We ran HSE06@PBE on a sheet of WMoS2Se2 (Cm) (1 layer) (remark: doubtful) and found that its CBM depth below vacuum is 3.2 eV.
We ran LAK on silicon(1 1 1) (H-terminated 15.7 Å slab) and found that its CBM depth below vacuum is 3.5 eV.
We ran SCAN on zinc-blende boron phosphide(1 1 0) (d_slab = 6.4 Å) and found that its CBM depth below vacuum is 5.1 eV.
When chalcopyrite-type zinc germanium phosphide(1 1 0) (d_slab = 3.9 Å) is calculated with PBE+D3, the CBM depth below vacuum is 4.3 eV. When ZnGeP2 (I-42d) is measured, the electron affinity is 3.5 eV.
We ran DFT-PBE on tetragonal SnGeO4(1 1 0) (No. 109) (d_slab = 7.0 Å) and found that its CBM depth below vacuum is 6.3 eV.
We ran rev-vdW-DF2 on a 2D slab of P-gold(I) bromide (N = 4 layers) and found that its CBM depth below vacuum is 4.1 eV.
When a (1 0 0)-oriented surface of tetragonal indium gallium antimonide (In2GaSb3) (No. 119) (d_slab = 9.0 Å) is calculated with DFT-PBEsol, the CBM depth below vacuum is 4.1 eV.
When a 2D slab of rhombohedral antimony telluride (No. 166) (N = 2 layers) is calculated with DFT-HSE06, the CBM depth below vacuum is 4.2 eV.
When a (110) slab of gallium nitride (about 8 Å thick, with aluminum in place of the outermost gallium) is calculated with LAK, the CBM depth below vacuum is 3.6 eV.
When gallium antimonide(1 1 0) (d_slab = 13.2 Å) is calculated with rev-vdW-DF2, the CBM depth below vacuum is 4.2 eV. Experiment gives it an electron affinity of 4.06 eV (single crystal, (110) face, photoelectric threshold minus gap).
When tetragonal potassium tetrafluoroaluminate(1 0 0) (No. 119) (d_slab = 7.3 Å) is calculated with HSE06@PBE, the CBM depth below vacuum is 2.4 eV.
When a 2D slab of monoclinic SnPtS2Se2 (No. 12) (1-layer slab) is calculated with rev-vdW-DF2, the CBM depth below vacuum is 4.9 eV.
We ran DFT-PBE on a (11-20)-oriented surface of rhombohedral aluminum indium nitride (AlInN2) (No. 160) (d_slab = 6.6 Å) and found that its CBM depth below vacuum is 4.2 eV.
When rhombohedral silver bismuth sulfide(11-20) (No. 166) (d_slab = 8.0 Å) is calculated with DFT-PBE, the CBM depth below vacuum is 3.8 eV.
When a 2D slab of monoclinic tungsten molybdenum selenide (WMoSe4) (No. 12) (N = 2 layers) is calculated with r²SCAN+D3(BJ), the CBM depth below vacuum is 3.9 eV.
When rock-salt lead telluride(1 1 0) (d_slab = 9.1 Å) is calculated with DFT-r2SCAN, the CBM depth below vacuum is 3.8 eV. In the lab, PbTe (cubic, Fm-3m) shows an electron affinity of 4.6 eV (298 K).